DFT results

At the HSE06-D3(BJ)//r²SCAN+rVV10 level, the reaction [C6H13S]* + HfCl4 → Cl* + [C6H13S]HfCl3 at a full inhibitor layer of hexanethiol (bound by HexSH + OH* → C6H13S* + H2O; 4.2 per nm²), less one molecule per cell, on amorphous HfO2 with 6.7 OH/nm² (A = 1.19 nm² per cell) (remark: not checked against measurements; one patch of a glass that a learned potential made; the separated products may be too high) shows a ΔE_rxn (separated reactants → separated products) of 0.30 eV.